Formula  Functional  Remark  Result
Si2H6(ads) → SiH3SiH2(ads) + H(ads) on the W(110) surface  RPBE//rev-vdW-DF2  an adsorbate has partly split; it probably has a faster way to split; further bonds break past the saddle  activation energy from the adsorbed reactant 0.03 eV
Al/Ir-terminated IrAl(110) with one Ir atom 4.4 Å below the surface replaced by Sn  BEEF-vdW on rescaled rev-vdW-DF2 geometries  the same calculation in rev-vdW-DF2 missed its lab check on pure metals  ΔE_sub for host + α-Sn(s) → Sn-substituted host + Ir(s) 4.10 eV